DFT results

rhombohedral Ba4TiIr2O12 in No. 166 | r2SCAN meta-GGA | crystal density 7.52 g/cm^3 | energy above the lowest-energy combination of other phases -5 meV per atom | cohesive energy (E_coh) 5.53 eV/atom